First-principles data

| Crystal | Space group | Method | Result | experiment |
|---|---|---|---|---|
| PbTiO$_3$ | R3c | HSE06 | median energy of optical transitions 6.929 eV | - |
| D03-ordered Fe$_3$Al | - | r2SCAN | magnetic moment per atom 1.87 μB per atom | saturation moment per atom 1.3 μB |